DFT results

| formula | symmetry | functional | worst-axis resistivity scaling figure of merit ρ0 × λ [×10⁻¹⁶ Ω m²] |
|---|---|---|---|
| hexagonal Ti4InAlC2 | No. 187 | r²SCAN | 79.1 |
| Nb3Mn8Fe | P3m1 | r²SCAN | 59.7 |
| tetragonal SmCoSi | No. 129 | r²SCAN | 47.2 |
| tetragonal LaY4Al | No. 123 | r²SCAN | 68.1 |